First-principles data

Formula, Symmetry, Method, Result
LiCaFeF6, P-31c, hybrid DFT (HSE06), average volume per atom 12.5 Å³ per atom
ScAg3GaBi3, "R3m, #160", r²SCAN+rVV10, net magnetization 0.00 μ_B/atom
Gd3O4, "P2_1/c, #14", DFT (r2SCAN), density ρ 7.41 g cm⁻³; ΔE vs. competing phases 36 meV/atom; atomisation energy per atom 6.86 eV atom⁻¹
ZnBe2Se3, "C2, #5", r²SCAN+rVV10, theoretical energy band gap 3.11 eV